1. TaN (P-6m2), F migration by the interstitial mechanism: r2SCAN (remark: not checked against measurements; a lower path may have been missed) activation energy for migration along [001] neglecting zero-point energy 3.83 eV, zero-point-corrected activation energy for migration in the [001] direction 3.79 eV
2. Pd2Si (P-62m), O migration by the interstitial mechanism: PBEsol on rescaled r2SCAN geometries (remark: not checked against measurements; reaching this path from the most stable site may cost more) activation energy for migration along [001] neglecting zero-point energy 1.00 eV, ZPE-corrected migration barrier in the [001] direction (ZPE from r2SCAN) 1.01 eV
3. Re (rhenium) (P63/mmc, hexagonal), interstitial H (H_i) diffusion: RPBE on rescaled r2SCAN geometries (remark: the same calculation in r2SCAN missed its lab check on activation energies) activation energy for migration along [001] neglecting zero-point energy 0.44 eV, ZPE-corrected migration barrier in the [001] direction (ZPE from r2SCAN) 0.52 eV